Simulation summary

According to HSE06, Te2SO7 (space group Pmn21) has a calculated least direct gap of 5.01 eV.
At the HSE06 level, the yttrium scandium aluminum oxide Y<sub>2</sub>ScAlO<sub>6</sub> (space group Cmc2<sub>1</sub>, no. 36) shows a calculated least direct gap of 6.21 eV.
At the HSE06 level, Li<sub>2</sub>GeSe<sub>3</sub> (space group P2<sub>1</sub>/c, no. 14) shows a calculated least direct gap of 2.65 eV and a calculated band gap with spin-orbit coupling of 2.39 eV.
According to HSE06, CdHfN2 (space group R-3m) has a calculated least direct gap of 3.37 eV and a calculated band gap with spin-orbit coupling of 2.83 eV.
At the HSE06 level, Li<sub>2</sub>SrSiO<sub>4</sub> (lithium strontium orthosilicate) (space group I-42m, no. 121) shows a calculated least direct gap of 7.40 eV.
At the HSE06 level, the thallium magnesium sulfide Tl<sub>2</sub>MgS<sub>2</sub> (space group Ibam, no. 72) shows a calculated least direct gap of 2.08 eV.
According to HSE06, Cu2CdSiO4 (space group I-42m) has a calculated least direct gap of 0.54 eV.
According to HSE06, CdCu<sub>2</sub>SiTe<sub>2</sub>Se<sub>2</sub> (space group Fmm2, no. 42) has a calculated least direct gap of 1.18 eV and a calculated band gap with spin-orbit coupling of 1.05 eV.
According to HSE06, the zinc rhodium selenide ZnRh<sub>2</sub>Se<sub>4</sub> (space group Fd-3m, no. 227) has a calculated least direct gap of 1.50 eV and a calculated band gap with spin-orbit coupling of 1.18 eV.
According to HSE06, AlTaO4 (space group C2/m) has a calculated least direct gap of 6.08 eV.
According to HSE06, RbAc6P5Te2 (space group R-3m) has a calculated least direct gap of 1.04 eV and a density of 6.46 g/cm³.
According to r2SCAN, chalcopyrite SnBeAs<sub>2</sub> has a calculated least direct gap of 1.21 eV.